crystal & case & method & remark & result \\
\hline
elementary step MoF5* → MoF4* + F* on the Si termination of tetragonal MoSi2(112) at 19.4 nm⁻² Mo precoverage & surface cell area 1.24 nm² & harmonic transition-state theory on r2SCAN+rVV10//rev-vdW-DF2 & the same calculation in rev-vdW-DF2 missed its lab check on clean surfaces' barriers; the surface itself rearranges; the barrier may be far too high, as the top wasn't joined to the reactant; no saddle, as the path falls straight to the products; may be too fast, as any rise to the separated fragments isn't counted; further bonds break past the saddle & log10 of the reaction probability per collision from the gas (300 °C) 0.0 \\
the reaction HCHO* → HCO* + H* on Ru(0001) precovered with 2.5 acac per nm² & 1.59 nm² cell, acac: acetylacetonate & harmonic transition-state theory on optB88-vdW//rev-vdW-DF2 & the same calculation in rev-vdW-DF2 missed its lab check on clean surfaces' barriers; any barrier to entering the layer is left out & log10 of the reaction probability per collision from the gas (300 °C, if the layer doesn't block it) 0.0 \\
the reaction Si3H8* → SiH3SiH2SiH2* + H* on Si-terminated tetragonal WSi2(112) precovered with 14.5 F per nm² & 1.24 nm² cell & harmonic transition-state theory on r2SCAN+rVV10//rev-vdW-DF2 & the same calculation in rev-vdW-DF2 missed its lab check on clean surfaces' barriers; the layer has a lower arrangement that the search missed; the surface itself rearranges; counts from the reactant's rearranged layer; the top may be too high, as its layer is in a higher form than the reactant's; may include a further rebuilding of the surface & log10 of the reaction probability per collision from the gas (300 °C, if the layer doesn't block it) -15.3 \\
(CH3)3CNH2* dissociating into (CH3)3CNH* and H* on Mo (110) precovered with 1.1 methylbenzene per square nanometre & surface cell area 1.75 nm² & harmonic transition-state theory on rev-vdW-DF2 & this method missed its lab check on clean surfaces' barriers; any barrier to entering the layer is left out; may be too fast, as any rise to the separated fragments isn't counted & log10 of the reaction probability per collision from the gas (300 °C, if the layer doesn't block it) 0.0 \\
Rh(CH2CHCH2)(CO)2* → Rh(CH2CHCH2)(CO)* + CO* over RhAl(110) terminated by Al and Rh, CH3 precoverage 5.9 nm⁻² & surface cell area 1.01 nm² & harmonic transition-state theory on RPBE//rev-vdW-DF2 & the saddle has no imaginary mode on a rigid slab; may be too fast, as any rise to the separated fragments isn't counted & log10 of the reaction probability per collision from the gas (300 °C, if the layer doesn't block it) -12.5 \\
the reaction (CH3)2NNH2* → CH3N(CH2)NH2* + H* on Ir(111) precovered with 2.9 PF3 per nm² & 1.03 nm² cell & harmonic transition-state theory on rev-vdW-DF2 & this method missed its lab check on clean surfaces' barriers; any barrier to entering the layer is left out; may be too fast, as any rise to the separated fragments isn't counted & log10 of the reaction probability per collision from the gas (300 °C, if the layer doesn't block it) 0.0 \\
dissociation of adsorbed Ru(CO)5 into adsorbed Ru(CO)4 and CO on Al-terminated RuAl(100) with 22.3 preadsorbed Ru atoms per nm² & surface cell area 1.61 nm² & harmonic transition-state theory on r2SCAN+rVV10//rev-vdW-DF2 & the same calculation in rev-vdW-DF2 missed its lab check on clean surfaces' barriers; the program warned about an electronic state; the search may have missed a lower arrangement of the layer; no saddle was found on the path; may be too fast, as any rise to the separated fragments isn't counted & log10 of the reaction probability per collision from the gas (300 °C) 0.0 \\
Co(CH2CHCH2)(CO)3* dissociation to Co(CH2CHCH)(CO)3* + H* on the (111) face of Si-terminated CoSi2 carrying 2.7 N(CH3)2 per nm² & surface cell area 1.49 nm² & harmonic transition-state theory on RPBE//rev-vdW-DF2 & any barrier to entering the layer is left out; may be too fast, as any rise to the separated fragments isn't counted & log10 of the reaction probability per collision from the gas (300 °C, if the layer doesn't block it) -18.9 \\
reaction Co(acac)3* → Co(CH3C(O)CHC(CH2)O)(acac)2* + H* on Co/Si-terminated CoSi(100) precovered with 3.8 I per nm² & 1.56 nm² cell, acac: acetylacetonate & harmonic transition-state theory on RPBE//rev-vdW-DF2 & the search may have missed a lower arrangement of the layer; any barrier to entering the layer is left out; may be too fast, as any rise to the separated fragments isn't counted & log10 of the reaction probability per collision from the gas (300 °C, if the layer doesn't block it) -41.5 \\
the reaction SiH2Cl2* → SiH2Cl* + Cl* on Si-terminated NbSi2(10-12) precovered with 9.1 Cl per nm² & 1.53 nm² cell & harmonic transition-state theory on optB88-vdW//rev-vdW-DF2 & the same calculation in rev-vdW-DF2 missed its lab check on clean surfaces' barriers; the layer has a lower arrangement that the search missed; the surface itself rearranges; counts from the reactant's rearranged layer; the top may be too high, as its layer is in a higher form than the reactant's; the search may have missed a lower arrangement of the layer; may include a further rebuilding of the surface; any barrier to entering the layer is left out; only an estimate, as no saddle converged & log10 of the reaction probability per collision from the gas (300 °C, if the layer doesn't block it) -18.2 \\
elementary step HI_ad → H_ad + I_ad on the Rh(111) surface in the presence of 3.0 coadsorbed PF3 per nm² & surface cell area 1.01 nm² & harmonic transition-state theory on RPBE//rev-vdW-DF2 & any barrier to entering the layer is left out; the saddle is mainly another motion than the bond's breaking & log10 of the reaction probability per collision from the gas (300 °C, if the layer doesn't block it) -1.8 \\
SiH2I2* → SiH2I* + I* step on IrSi(011) with Si termination, axes b < a < c, and 19.1 Ir per nm² preadsorbed & surface cell area 1.57 nm² & harmonic transition-state theory on RPBE//rev-vdW-DF2 & the surface itself rearranges; the saddle is mainly another motion than the bond's breaking & log10 of the reaction probability per collision from the gas (300 °C) -4.0 \\
reaction RuF5* → RuF4* + F* on Ru/Si-terminated CsCl-type RuSi(110) with 3.1 N(CH3)2 per nm² preadsorbed & surface cell area 0.97 nm² & harmonic transition-state theory on r2SCAN+rVV10//rev-vdW-DF2 & the same calculation in rev-vdW-DF2 missed its lab check on clean surfaces' barriers; the saddle has no imaginary mode on a rigid slab; may be too fast, as any rise to the separated fragments isn't counted & log10 of the reaction probability per collision from the gas (300 °C, if the layer doesn't block it) 0.0 \\
the reaction Si3H8* → SiH3SiH2SiH2* + H* on Si-terminated NiSi2(111) precovered with 15.6 Si per nm² & 1.15 nm² cell & harmonic transition-state theory on RPBE//rev-vdW-DF2 & - & log10 of the reaction probability per collision from the gas (300 °C) -14.9 \\
Al–amidinate bond cleavage on Al/Ni-terminated NiAl(110) (Al(iPr-amd)(CH3)2* → Al(CH3)2* + iPr-amd*) & iPr-amd: N,N'-diisopropylacetamidinate & harmonic transition-state theory on r2SCAN+rVV10//rev-vdW-DF2 & the same calculation in rev-vdW-DF2 missed its lab check on barriers & log10 of the reaction probability per collision from the gas (300 °C) -0.9 \\
the reaction AlH3(N(CH3)3)* → AlH2(N(CH3)3)* + H* on Al/Sc-terminated Al3Sc(111) precovered with 2.5 (MeCp) per nm² & 2.03 nm² cell & harmonic transition-state theory on optB88-vdW//rev-vdW-DF2 & the same calculation in rev-vdW-DF2 missed its lab check on clean surfaces' barriers; the surface itself rearranges; may include a further rebuilding of the surface; may be too fast, as any rise to the separated fragments isn't counted & log10 of the reaction probability per collision from the gas (300 °C, if the layer doesn't block it) -0.1 \\